We ran LAK ΔSCF on r²SCAN geometries on an O atom (neighbours Zn at 2.01 Å (which has 4 O), Zn at 2.10 Å (4 O), In at 2.13 Å (4 O), In at 2.28 Å (6 O); 2.85 Å from the defect) at an O vacancy (charge 0; the missing O was bonded to 1 In, 1 Ga and 2 Zn; nearest metals Ga at 1.6 Å, Zn at 1.8 Å, In at 2.2 Å, Zn at 2.6 Å and Ga at 3.5 Å) in amorphous InGaZnO4 of low density (5.53 g/cm³) (remark: not checked against measurements; a learned potential made the glass) and found that its XPS chemical shift ΔEb of the O 1s level relative to its mean in the defect-free film is 0.13 eV.
When an O atom (neighbours Ga at 1.86 Å (which has 4 O), Ga at 1.88 Å (4 O), In at 2.08 Å (5 O); 1.87 Å from the defect) at an O vacancy (charge +2; the missing O was bonded to 3 In and 1 Ga; nearest metals Ga at 2.1 Å, In at 2.4 Å, In at 2.6 Å, Ga at 3.2 Å and In at 3.3 Å) in indium gallium oxide (amorphous, 2 In per 1 Ga) is calculated with HSE06 ΔSCF on r²SCAN geometries (remark: not checked against measurements; a learned potential made the glass; without the cell's charged background, about 0.2 eV higher per unit of positive charge), the XPS chemical shift ΔEb of the O 1s level relative to its mean in the defect-free film is 0.93 eV.
We ran r²SCAN ΔSCF on an O atom (neighbours Zn at 1.91 Å (which has 4 O), In at 2.04 Å (5 O), In at 2.10 Å (5 O); 3.45 Å from the defect) at an O vacancy holding one H (charge -1; as H on metal; the missing O was bonded to 2 In and 1 Ga; nearest metals Ga at 2.0 Å, In at 2.7 Å, In at 3.0 Å, In at 3.1 Å and In at 3.4 Å) in amorphous In-Ga-Zn oxide (In:Ga:Zn = 10:1:1) (remark: not checked against measurements; a learned potential made the glass; it may ionize in a larger cell; metals trap two of the electrons, and in HSE06 such forms are almost never as stable as charge +1; includes a lasting rearrangement of the glass; without the cell's charged background, about 0.2 eV higher per unit of positive charge) and found that its XPS chemical shift ΔEb of the O 1s level relative to its mean in the defect-free film is -0.34 eV.
We ran r²SCAN ΔSCF on the complex formed by a zinc-site vacancy and aluminum replacing zinc in wurtzite zinc monoxide [P6_3mc] (charge -1, atom: O with 1 Al at 1.73 Å and 2 Zn at 1.93 to 1.94 Å, 1.7 Å from the defect) (remark: such values missed their lab check) and found that its O 1s core-level binding energy shift from the defect-free crystal is -0.61 eV, its initial-state contribution to the O 1s core-level shift relative to the perfect crystal is -1.08 eV and its screening contribution to the O 1s binding-energy shift with respect to the pristine crystal is 0.47 eV.
When an O atom (bonded to 3 Hf at 2.08 to 2.21 Å; 0.8 Å into the amorphous HfO2 from the SiO2/HfO2 interface nearest the channel's lower face) in a stack of HfO2/SiO2/(110) Si heterostructure is calculated with r²SCAN ΔSCF on HSE06 geometries (remark: atoms' shifts narrowly missed their lab check; one small model of the interface; includes this model's interface dipole), the O 1s photoelectron peak shift in binding energy, zeroed at the mean line within the amorphous SiO2 film on the channel's upper side is -1.51 eV.
We ran r²SCAN ΔSCF on HSE06 geometries on an O atom (bonded to 2 Si at 1.58 to 1.71 Å with an angle of 131°; 2.6 Å from the defect's centre; 0.9 Å into the amorphous SiO2 from the interface at the Si face (0001) of 4H-SiC) at an O vacancy (charge +2; 0.9 Å into the amorphous SiO2 from the interface at the Si face (0001) of 4H-SiC) in a stack of nitrided SiO2 on the polar faces of 4H-SiC (remark: atoms' shifts narrowly missed their lab check; one small model of the interface) and found that its O 1s binding energy shift relative to the average inside the defect-free amorphous SiO2 is 1.47 eV.
When an O atom (bonded to 3 Al at 1.74 to 1.84 Å; 2.8 Å from the defect's centre; 5.1 Å into the amorphous Al2O3 from the interface at the Ga face (0001) of Al0.25Ga0.75N) at an O vacancy (charge 0; 3.2 Å into the amorphous Al2O3 from the interface at the N face (000-1) of Al0.25Ga0.75N) in a stack of Al2O3/Al0.25Ga0.75N(0001) stack is calculated with HSE06 ΔSCF (remark: atoms' shifts narrowly missed their lab check; one small model of the interface; the glass has partly ordered), the ΔEB(O 1s) relative to the same atom in the defect-free system is -0.06 eV.
We ran HSE06 ΔSCF on r²SCAN+rVV10 geometries on an O atom (bonded to C, and to Hf of the surface) of intact adsorbed EtCOOH on hydroxylated m-HfO2(-111) with terminal and bridging OH coverages of 2.3 and 2.3 nm⁻² (adsorbate coverage of 0.76 per nm²) (remark: not checked against measurements; at best metastable, as a reacted form is lower) and found that its core-level O 1s binding-energy shift (relative to O bonded to C in gaseous EtCOOH) is -0.63 eV.
We ran PBEsol ΔSCF on HSE06 geometries on an O atom (bonded to 2 Si at 1.63 to 1.65 Å with an angle of 132°; 3.3 Å from the defect's centre; 1.8 Å into the amorphous SiO2 from the interface) at an O vacancy (charge 0; 0.4 Å into the Si from the interface) in a stack of SiO2-on-Si(001) system compressed by 1.5% along both in-plane axes (remark: atoms' shifts narrowly missed their lab check; one small model of the interface) and found that its ΔEB(O 1s) relative to the same atom in the defect-free system is 0.03 eV, its initial-state contribution to the O 1s core-level shift relative to the same atom without the defect is 0.07 eV and its O 1s chemical shift due to final-state effects, relative to the same atom in the defect-free system is -0.04 eV.
We ran LAK ΔSCF on r²SCAN geometries on an O atom (neighbours In at 2.10 Å (which has 6 O), In at 2.12 Å (6 O), In at 2.17 Å (6 O), In at 2.21 Å (5 O)) in glassy In2O3 (undefected host, quenched structure no. 1) (remark: not checked against measurements; a learned potential made the glass) and found that its XPS chemical shift ΔEb of the O 1s level relative to its mean in the defect-free film is 0.50 eV.
We ran r²SCAN ΔSCF on an O atom (of a hydroxyl; neighbours Ga at 1.87 Å (which has 4 O), In at 2.21 Å (6 O), Zn at 2.30 Å (5 O); H at 0.977 Å; 0.98 Å from the defect) at interstitial H (charge +1; as a hydroxyl; nearest metals Ga at 2.4 Å, Zn at 2.7 Å, In at 2.7 Å, Ga at 2.8 Å and In at 3.0 Å) in amorphous In-Ga-Zn oxide (In:Ga:Zn = 1:2:1) (remark: a learned potential made the glass; without the cell's charged background, about 0.2 eV higher per unit of positive charge) and found that its XPS chemical shift ΔEb of the O 1s level relative to its mean in the defect-free film is 2.34 eV.
When an O atom (in CHO2; bonded to C, and to Zr of the surface; one of 2 alike) of reacted HCOOH (split into CHO2 (on Zr) and H (on O)) on hydroxylated monoclinic ZrO2 (-111) facet with 4.5 μ-OH groups per nm² (adsorbate coverage of 0.75 per nm²) is calculated with HSE06 ΔSCF on r²SCAN+rVV10 geometries (remark: not checked against measurements; other products may be lower), the O 1s XPS chemical shift referenced to the O atom bonded to C in the free HCOOH molecule is -1.75 eV.
When an O atom (bonded to C, and to Ir of the surface) of intact adsorbed acetic acid on Ir(111), with a quarter layer of O in fcc hollows (2×2) (coverage 0.98 per nm²) is calculated with RPBE ΔSCF on r²SCAN+rVV10 geometries (remark: not checked against measurements; at best metastable, as a reacted form is lower), the O 1s binding energy shift relative to O bonded to C in gas-phase AcOH (work function of the adsorbate-free surface added) is -0.67 eV.
We ran r²SCAN ΔSCF on HSE06 geometries on an O atom (bonded to 2 Al at 1.85 to 2.04 Å and 1 Hf at 2.19 Å; 2.3 Å from the defect's centre; 1.2 Å into the amorphous Al2O3 from the interface) at an O vacancy (charge +2; 0.5 Å into the amorphous Al2O3 from the interface) in a stack of amorphous HfO2 on amorphous Al2O3 (remark: atoms' shifts narrowly missed their lab check; one small model of the interface; includes a wider rearrangement of the stack) and found that its ΔEB(O 1s) relative to the same atom in the defect-free system is 1.49 eV.
We ran r²SCAN ΔSCF on r²SCAN+rVV10 geometries on an O atom (bonded to H and C) of intact adsorbed EtCOOH on bare Rh(111) (coverage 1.01 per nm²) (remark: not checked against measurements) and found that its core-level O 1s binding-energy shift (relative to O bonded to H and C in gaseous EtCOOH, after adding the adsorbate-free surface's work function) is -1.71 eV, its initial-state part of the O 1s shift (relative to O bonded to H and C in gaseous EtCOOH, after adding the adsorbate-free surface's work function) is 1.27 eV and its final-state (screening) part of the O 1s shift (relative to O bonded to H and C in gaseous EtCOOH, after adding the adsorbate-free surface's work function) is -2.98 eV.
We ran PBEsol ΔSCF on r²SCAN+rVV10 geometries on an O atom (bonded to C, and to Si of the surface) of intact adsorbed HCOOH on clean NiSi(010) surface (indexed in Pnma with b as the shortest axis) (adsorbate coverage of 0.89 per nm²) (remark: not checked against measurements; the thin slab distorts; the surface is metastable, as it has a lower form) and found that its O 1s binding energy shift relative to O bonded to C in gas-phase HCOOH (work function of the adsorbate-free surface added) is -2.41 eV.
We ran LAK ΔSCF on r²SCAN geometries on an O atom (neighbours In at 2.09 Å (which has 5 O), In at 2.11 Å (5 O), Ga at 2.14 Å (5 O), In at 2.19 Å (6 O); 3.52 Å from the defect) at interstitial H (charge -1; as H on metal; nearest metals In at 1.9 Å, In at 2.0 Å, Zn at 2.5 Å, Ga at 2.7 Å and Zn at 3.1 Å) in amorphous In-Ga-Zn oxide (In:Ga:Zn = 2:2:1) (remark: not checked against measurements; a learned potential made the glass; usually not the lowest form at this charge; includes a lasting rearrangement of the glass; without the cell's charged background, about 0.2 eV higher per unit of positive charge) and found that its XPS chemical shift ΔEb of the O 1s level relative to its mean in the defect-free film is 0.04 eV.
We ran r²SCAN ΔSCF on r²SCAN+rVV10 geometries on an O atom (bonded to 3 Ru of the surface; one of 2 alike) of reacted O2 (split into 2 × O (on Ru)) on O-precovered Ru(0001) (0.25 ML, hcp sites, 2×2) (adsorbate coverage of 0.99 per nm²) (remark: not checked against measurements; other products may be lower) and found that its XPS chemical shift of O 1s vs. O bonded to 2 H in H2O(g) (adsorbate-free surface work function added) is -4.83 eV, its O 1s BE shift due to initial-state effects, relative to O with bonds to 2 H in H2O vapor, with the adsorbate-free surface's WF added is 1.74 eV and its screening contribution ΔE_scr to the O 1s XPS shift from O with 2 H nearest neighbours in H2O vapour, after adding the surface's pre-adsorption work function is -6.57 eV.
We ran HSE06 ΔSCF on r²SCAN geometries on the O atom (of those within 4 Å) whose 1s level changes most at an O vacancy (charge 0) in amorphous In-Ga-Zn oxide (In:Ga:Zn = 4:2:3) (remark: not checked against measurements; a learned potential made the glass; some sites may ionize in a larger cell; some sites include a lasting rearrangement of the glass) and found that its avg. ΔBE(O 1s) (19 sites, vs. mean O BE of the defect-free film) is -0.26 eV, its O 1s core-level binding energy shift relative to the O average in the defect-free film (minimum over 19 sites) is -0.98 eV, its Eb(O 1s, highest of 19 sites) − Eb(O 1s, defect-free film mean) is 0.36 eV, its 1σ scatter in ΔEB(O 1s) over 19 sites is 0.36 eV, its mean O 1s binding-energy shift of the 3 sites coordinated by 3 In and 1 Zn, referenced to the mean for O in the defect-free film is -0.20 eV and its O 1s BE shift vs. the defect-free film's O mean (average of the 3 sites with 1 In, 1 Ga, and 1 Zn nearest neighbors) is -0.51 eV.
When the complex formed by interstitial hydrogen and an aluminum-site vacancy in corundum (aluminum(III) oxide) (charge -2, atom: O with 3 Al at 1.77 to 1.85 Å, 2.0 Å from the defect) is calculated with r²SCAN ΔSCF (remark: such values missed their lab check), the O 1s core-level binding energy shift from the defect-free crystal is -2.00 eV, the initial-state contribution to the O 1s core-level shift relative to the perfect crystal is -2.07 eV and the screening contribution to the O 1s binding-energy shift with respect to the pristine crystal is 0.07 eV.
We ran PBEsol ΔSCF on HSE06 geometries on an O atom (bonded to 2 Al at 1.73 to 1.78 Å and 1 Zn at 2.10 Å; 2.6 Å from the defect's centre; 0.2 Å into the amorphous InGaZn4O7 from the interface) at C on O's site with added H (charge -1; 1.6 Å into the amorphous InGaZn4O7 from the interface) in a stack of amorphous Al2O3 on amorphous InGaZn4O7 (remark: atoms' shifts narrowly missed their lab check; one small model of the interface; a lower structure may be missing) and found that its O 1s binding energy shift relative to the average inside the defect-free amorphous InGaZn4O7 is -0.26 eV, its ΔE_init(O 1s) relative to the mean binding energy inside defect-free a-InGaZn4O7 is -1.22 eV and its final-state contribution to the O 1s core-level shift relative to the mean line inside defect-free amorphous InGaZn4O7 is 0.96 eV.
We ran LAK ΔSCF on r²SCAN geometries on an O atom (neighbours Ga at 1.84 Å (which has 4 O), In at 2.21 Å (6 O), In at 2.36 Å (5 O)) in amorphous InGaZnO_x (In/Ga/Zn molar ratio 5/1/6) (undefected host, quenched structure no. 3) (remark: not checked against measurements; a learned potential made the glass) and found that its XPS chemical shift ΔEb of the O 1s level relative to its mean in the defect-free film is -0.01 eV.
We ran LAK ΔSCF on r²SCAN geometries on an O atom (bonded to 2 Ta at 1.83 to 2.02 Å with an angle of 139°; 4.0 Å into the amorphous Ta2O5 from the electrode's outer plane) in a stack of TiN(001)/a-Ta2O5/TiN(001) stack with 5.2 extra O atoms per nm² (remark: atoms' shifts narrowly missed their lab check; one small model of the interface; the shift's zero is unsure by a few tenths of an eV) and found that its ΔEB(O 1s) relative to the a-Ta2O5 average taken 3–5.5 Å from the metal electrode is 0.36 eV.
When an O atom (in C5H9O2; bonded to C; accepting an H bond from O) of reacted tBuCOOH (split into C5H9O2 (on Si) and H (on O)) on dehydrated a-SiO2 surface carrying free OH groups (1.4 per nm²) alongside strained, exposed Si atoms (adsorbate coverage of 0.69 per nm²) is calculated with r²SCAN ΔSCF on r²SCAN+rVV10 geometries (remark: not checked against measurements; one small patch, and a learned potential made the glass; the surface is metastable, as it has a lower form; other products may be lower), the core-level O 1s binding-energy shift (relative to O bonded to C in gaseous tBuCOOH) is 0.19 eV, the initial-state part of the O 1s shift (relative to O bonded to C in gaseous tBuCOOH) is 1.14 eV and the final-state (screening) part of the O 1s shift (relative to O bonded to C in gaseous tBuCOOH) is -0.95 eV.
When an O atom (bonded to 1 H at 0.98 Å and 3 Hf at 2.13 to 2.55 Å; bonded to the added H; 3.1 Å into the monoclinic HfO2 from the interface) at an O vacancy with added 2 H (charge +4; 1.6 Å into the monoclinic HfO2 from the interface) in a stack of monoclinic HfO2(001) on amorphous SiO2 is calculated with PBEsol ΔSCF on HSE06 geometries (remark: atoms' shifts narrowly missed their lab check; one small model of the interface; the passivant doesn't stay bonded at the defect), the ΔEB(O 1s) relative to the same atom in the defect-free system is 3.10 eV, the initial-state contribution to the O 1s core-level shift relative to the same atom without the defect is 2.54 eV and the O 1s chemical shift due to final-state effects, relative to the same atom in the defect-free system is 0.56 eV.
When an O atom (neighbours Ga at 1.83 Å (which has 4 O), Ga at 1.93 Å (4 O), Ga at 2.13 Å (5 O), Zn at 2.24 Å (4 O)) in gallium zinc oxide (amorphous, 5 Ga per 1 Zn) (undefected host, quenched structure no. 1) is calculated with LAK ΔSCF on r²SCAN geometries (remark: not checked against measurements; a learned potential made the glass), the XPS chemical shift ΔEb of the O 1s level relative to its mean in the defect-free film is 0.32 eV.
We ran PBEsol ΔSCF on r²SCAN+rVV10 geometries on an O atom (bonded to C and Hf; one of 2 alike) of intact adsorbed Hf(OMe)4 on bare Cu(111) (coverage 1.14 per nm²) (remark: not checked against measurements; the hole is probably overscreened in this small cell; a charge-transfer final state, so the main line may lie higher) and found that its core-level O 1s binding-energy shift (relative to O bonded to C and Hf in gaseous Hf(OMe)4, after adding the adsorbate-free surface's work function) is -0.75 eV.
When an O atom (neighbours Zn at 1.93 Å (which has 3 O), Zn at 2.00 Å (4 O), In at 2.09 Å (5 O), In at 2.13 Å (6 O); 2.77 Å from the defect) at an O vacancy holding one H (charge +1; as H on metal; the missing O was bonded to 2 In and 2 Zn; nearest metals Zn at 1.8 Å, Zn at 2.3 Å, In at 2.5 Å, In at 2.6 Å and Zn at 2.8 Å) in indium zinc oxide (amorphous, 1 In per 3 Zn) is calculated with HSE06 ΔSCF on r²SCAN geometries (remark: not checked against measurements; a learned potential made the glass; without the cell's charged background, about 0.2 eV higher per unit of positive charge), the XPS chemical shift ΔEb of the O 1s level relative to its mean in the defect-free film is -0.19 eV.
We ran r²SCAN ΔSCF on an O atom (of a hydroxyl; neighbours In at 2.17 Å (which has 6 O), In at 2.19 Å (5 O); H at 0.981 Å; 0.98 Å from the defect) at interstitial H (charge -1; as a hydroxyl; nearest metals In at 2.6 Å, In at 2.7 Å, In at 3.0 Å, In at 3.0 Å and In at 3.1 Å) in amorphous In-Ga-Zn oxide (In:Ga:Zn = 3:1:2) (remark: a learned potential made the glass; the structure isn't a minimum in HSE06; it may ionize in a larger cell; metals trap two of the electrons, and in HSE06 such forms are almost never as stable as charge +1; includes a lasting rearrangement of the glass; without the cell's charged background, about 0.2 eV higher per unit of positive charge) and found that its XPS chemical shift ΔEb of the O 1s level relative to its mean in the defect-free film is 1.06 eV.
When an O atom (bonded to 2 Zr at 2.05 to 2.10 Å and 1 Hf at 2.10 Å; 2.9 Å from the defect's centre; 3.6 Å into the orthorhombic Hf0.5Zr0.5O2 from the electrode's outer plane that the polarization points away from) at an O vacancy (1.3 Å outside the electrode's outer plane that the polarization points away from) in a stack of TiN(111)/Hf0.5Zr0.5O2 (orthorhombic)/TiN(111) + 5.6 O/nm² is calculated with LAK ΔSCF on r²SCAN geometries (remark: atoms' shifts narrowly missed their lab check; one small model of the interface; the oxide has a head-to-head domain wall; the shift's zero is unsure by a few tenths of an eV), the core-level O 1s binding-energy shift (relative to the mean line 3 to 5.5 Å from the metal in the orthorhombic Hf0.5Zr0.5O2 without the defect) is -0.49 eV.
When an O atom (bonded to 3 Ti at 1.88 to 2.05 Å; bonded to the added Ti; 1.8 Å into the monoclinic ZrO2(010) from the electrode's outer plane) at Ti on Zr's site (3.0 Å into the monoclinic ZrO2(010) from the electrode's outer plane) in a stack of monoclinic ZrO2(010) between TiN(001) electrodes with 5.5 more O per nm² is calculated with LAK ΔSCF on r²SCAN geometries (remark: atoms' shifts narrowly missed their lab check; one small model of the interface; the shift's zero is unsure by a few tenths of an eV), the O 1s core-level binding-energy shift ΔEB from the mean peak position 3 to 5.5 Å from the metal in monoclinic ZrO2(010) with the defect absent is -0.59 eV.
When an O atom (bonded to 2 Si at 1.61 Å with an angle of 164°; 5.8 Å into the amorphous SiO2 from the interface) in a stack of SiO2/relaxed Si0.75Ge0.25(001) is calculated with HSE06 ΔSCF (remark: atoms' shifts narrowly missed their lab check; one small model of the interface; the alloy is an ordered stand-in), the O 1s XPS peak shift towards higher binding energy from the average position inside the amorphous SiO2 is -0.07 eV.